DFT results

| compound | symmetry | functional | result |
|---|---|---|---|
| SnAuPdLa | P-6m2, No. 187 | r²SCAN | ρλ figure of merit along the worst transport axis 37.6 ×10⁻¹⁶ Ω m² |
| NbHfC | Pmn21, No. 31 | r²SCAN | ρλ figure of merit along the worst transport axis 35.1 ×10⁻¹⁶ Ω m² |
| CoLa5Si2 | Pbam, No. 55 | r²SCAN | ρλ figure of merit along the worst transport axis 38.0 ×10⁻¹⁶ Ω m² |
| Rh6ZrGe3P | P-6m2, No. 187 | r²SCAN | ρλ figure of merit along the worst transport axis 19.7 ×10⁻¹⁶ Ω m² |
| Au2Ru3Y8 | Cmmm, No. 65 | r²SCAN | ρλ figure of merit along the worst transport axis 23.7 ×10⁻¹⁶ Ω m² |
| Sn3Ba2Ge2 | C2/m, No. 12 | r²SCAN | ρλ figure of merit along the worst transport axis 105 ×10⁻¹⁶ Ω m² |
| Ti5CO2N2 | R-3m, No. 166 | r²SCAN | ρλ figure of merit along the worst transport axis 21.5 ×10⁻¹⁶ Ω m² |
| PdAuGa2 | P21/m | r²SCAN | ρλ figure of merit along the worst transport axis 13.1 ×10⁻¹⁶ Ω m² |
| CuNi12Mn3 | P4/mmm, No. 123 | r²SCAN | ρλ figure of merit along the worst transport axis 13.4 ×10⁻¹⁶ Ω m²; spin polarization of the current 50 % |
| La4AsNSe2 | P2/m, No. 10 | r²SCAN+rVV10 | ρλ figure of merit along the worst transport axis 30.4 ×10⁻¹⁶ Ω m² |
| Ga2Zn2Ba | I4/mmm, No. 139 | r²SCAN | ρλ figure of merit along the worst transport axis 14.9 ×10⁻¹⁶ Ω m² |
| TiY2Si2 | P4/mbm, No. 127 | r²SCAN | ρλ figure of merit along the worst transport axis 62.8 ×10⁻¹⁶ Ω m² |
| CuPt3As8 | R-3, No. 148 | r²SCAN | ρλ figure of merit along the worst transport axis 29.9 ×10⁻¹⁶ Ω m² |
| ScTi6Sn4 | R-3m | r²SCAN | ρλ figure of merit along the worst transport axis 38.9 ×10⁻¹⁶ Ω m²; spin polarization of the current -26 % |
| Ta8NiC4S8 | R-3m, No. 166 | r²SCAN | ρλ figure of merit along the worst transport axis 166 ×10⁻¹⁶ Ω m²; spin polarization of the current 9 % |
| TiIn3Sc3Se8 | R-3m, No. 166 | r²SCAN+rVV10 | ρλ figure of merit along the worst transport axis 207 ×10⁻¹⁶ Ω m² |
| In2Mg6Ba | P4/mmm, No. 123 | r²SCAN | ρλ figure of merit along the worst transport axis 18.0 ×10⁻¹⁶ Ω m² |
| PbCuDy | P63mc, No. 186 | r²SCAN | ρλ figure of merit along the worst transport axis 131 ×10⁻¹⁶ Ω m² |
| ZnAu3Mg2 | P4/mmm, No. 123 | r²SCAN | ρλ figure of merit along the worst transport axis 12.3 ×10⁻¹⁶ Ω m² |
| BiInTi6 | Amm2, No. 38 | r²SCAN | ρλ figure of merit along the worst transport axis 51.4 ×10⁻¹⁶ Ω m² |
| Sn4Al2Ca3 | C2/m, No. 12 | r²SCAN | ρλ figure of merit along the worst transport axis 331 ×10⁻¹⁶ Ω m² |
| Zn3PtSr3 | C2/m, No. 12 | r²SCAN | ρλ figure of merit along the worst transport axis 38.5 ×10⁻¹⁶ Ω m² |
| PdTa2Ti5 | Fmm2, No. 42 | r²SCAN | ρλ figure of merit along the worst transport axis 12.8 ×10⁻¹⁶ Ω m²; spin polarization of the current 0.0 % |
| AlRuLa4 | C2/c, No. 15 | r²SCAN | ρλ figure of merit along the worst transport axis 33.2 ×10⁻¹⁶ Ω m²; spin polarization of the current -2 % |
| Ca5Si7 | P-62m, No. 189 | r²SCAN | ρλ figure of merit along the worst transport axis 138 ×10⁻¹⁶ Ω m² |
| Al3PdNi2Hf3 | P-62m, No. 189 | r²SCAN | ρλ figure of merit along the worst transport axis 114 ×10⁻¹⁶ Ω m² |
| ScMn3C2 | Amm2 | r²SCAN | ρλ figure of merit along the worst transport axis 22.6 ×10⁻¹⁶ Ω m²; spin polarization of the current -18 % |
| VW3Cr2B4 | Amm2 | r²SCAN | ρλ figure of merit along the worst transport axis 13.8 ×10⁻¹⁶ Ω m² |
| In3ZnMg4 | P4/mmm, No. 123 | r²SCAN | ρλ figure of merit along the worst transport axis 9.82 ×10⁻¹⁶ Ω m² |
| SnRh4Ca2Sb3 | P-4m2, No. 115 | r²SCAN | ρλ figure of merit along the worst transport axis 42.5 ×10⁻¹⁶ Ω m² |
| Mg18Sr5Si13 | P-62m, No. 189 | r²SCAN | ρλ figure of merit along the worst transport axis 827 ×10⁻¹⁶ Ω m² |
| NiHf6Ge2 | P-62m, No. 189 | r²SCAN | ρλ figure of merit along the worst transport axis 37.6 ×10⁻¹⁶ Ω m² |